Formula	Symmetry	Case	Method	Remark	Result	measured
MgBC	P6̄m2, No. 187	neutral antisite C on the B sublattice, 36-atom cell, from the pure elements	PET-OMat-S (machine-learned potential)	-	E_f 2.36 eV	-
CsCl-type AlRu	-	-	r²SCAN	-	D(E) averaged from about 0.4 eV below to about 0.4 eV above EF 0.702 states/eV per atom	-
PbSi9	R3m	(11-20) surface, 4.0 Å film	PBE	-	mean nearest-neighbour (NN) spacing 2.365 Å; film thickness (nucleus to nucleus) 3.626 Å; smallest interatomic separation 2.278 Å	-
Sn₂Cu₅Ag	Pmm2, No. 25	-	r²SCAN	-	D(E) averaged from about 0.4 eV below to about 0.4 eV above EF 0.247 states/eV per atom	-
Ni3Sn	Pmmn	(100) surface, 10.5 Å film	LDA	-	work function φ 5.06 eV	-
Ru2Pt	Immm	(001) surface, 16.3 Å film	PET-MAD-S 1.6 (machine-learned potential)	-	surface energy per unit area 3.22 J m⁻²	-
TaTiSi₄	Pmma, No. 51	(100) face, 5.3 Å film	LDA	-	surface energy per unit area 1.83 J m⁻²	-
Si	C2/m, No. 12	(001) face, 17.4 Å film, hydrogen-capped	HSE06	-	CBM depth below vacuum 3.78 eV	-
ZnCu	R3̄m, No. 166	-	PBEsol	-	length of lattice vector a 2.620 Å; lattice parameter c 12.47 Å; D_calc 8.665 g cm⁻³; mean nearest-neighbour (NN) spacing 2.571 Å; smallest interatomic separation 2.571 Å	ZnCu (zhanghengite, Pm-3m): density 8.32 g/cm³ (calculated from X-ray cell)
EuB₆	Pm3̄m, No. 221	(110) face, 8.8 Å film	r2SCAN+rVV10	-	net spin moment 0.95 μB/atom	-
L21 FeRu₂Si	-	(110) face, 6.3 Å film	r²SCAN	-	D(E) averaged from about 0.2 eV below to about 0.2 eV above EF 0.706 states/eV per atom; spin polarization near the Fermi level 6.13 %; maximum atom-resolved spin moment 3.274 μB	-
beta-GaS	P63/mmc	sheet, 2 layers	LDA	-	electron effective mass 0.55 m₀	-
Cd₂MgSeTe₂	P3m1, No. 156	(112̄0) face, 6.7 Å film	MACE-MPA-0 (machine-learned potential)	-	surface energy per unit area 0.22 J m⁻²	-
rock-salt HfC	-	(110) face, 9.7 Å film	LDA	-	work function φ 3.83 eV	HfC (Fm-3m): work function 4 eV
ferrite (Fe)	-	(110) face, 4.0 Å film	PBE	-	work function φ 4.83 eV	work function 5.05 eV (bcc, single crystal, (110) face)
CrB-type YGe	Cmcm	(010) surface, 5.4 Å film	PW91	doubtful: it includes the strain energy of another functional's geometry	surface energy per unit area 0.98 J m⁻²	-
rock-salt InP	Fm-3m	neutral In vacancy, 32-atom cell	r²SCAN	-	D(E) averaged from about 0.4 eV below to about 0.4 eV above EF 0.501 states/eV per atom	-
TaAlLi₄O₆	Amm2, No. 38	(010) face, 15.5 Å film	PBEsol	-	mean nearest-neighbour (NN) spacing 1.863 Å; film thickness (nucleus to nucleus) 14.20 Å; smallest interatomic separation 1.727 Å	-
Al₂CuNiPt	P3m1, No. 156	-	PBE	-	calculated band gap 0.00 eV	-
wurtzite GeC	P63mc	(10-10) surface, 14.0 Å film, hydrogen-capped	HSE06@PBE	-	ionization potential (IP) 4.86 eV	-
Al2InGa9N12	Cm	-	rev-vdW-DF2	doubtful: it includes the strain energy of another functional's geometry	formation enthalpy -0.70 eV/atom	-
IrNa₄O₄	I4/m, No. 87	(001) face, 7.1 Å film	r²SCAN	-	ionization potential (IP) 3.99 eV	-
Hg2SSe	Cm	(010) surface, 4.3 Å film	PET-OMat-S (machine-learned potential)	-	surface energy per unit area 0.07 J m⁻²	-
CuBiSCl2	Cmcm	neutral Bi-on-S antisite, 30-atom cell, from the pure elements	PBE+D3(BJ)	-	E_f 2.31 eV	-